Calculated properties

| formula | symmetry | system | method | mean lattice thermal conductivity at 300 K by the Boltzmann equation in r2SCAN [W/(m K)] | lattice thermal conductivity in its worst direction at 300 K by the Boltzmann equation in r2SCAN [W/(m K)] | ratio of the best direction's lattice thermal conductivity to the worst's at 300 K by the Boltzmann equation in r2SCAN | mean width of the phonons, as a share of their frequency, at 300 K by the Boltzmann equation in r2SCAN [%] | share of the lattice thermal conductivity that is tunnelling between modes at 300 K by the Boltzmann equation in r2SCAN [%] |
|---|---|---|---|---|---|---|---|---|
| Mg3BiSb5 | I212121 | temperature: 300 | Boltzmann equation in r2SCAN+rVV10 | 1.90 | 1.73 | 1.23 | 1.31 | 4.31 |